Simulation summary

An O atom (bonded to 2 Ga and 1 Zn at 1.80 to 1.93 Å) in amorphous oxide of Ga and Zn in the atomic ratio 2:1 (defect-free, quenched sample 2) was studied in r2SCAN meta-GGA (remark: such values missed their lab check; a learned potential made the glass), where its C_Q (e²qQ/h) of ¹⁷O equals 5.47 MHz and its asymmetry parameter of the nuclear quadrupole interaction equals 0.30.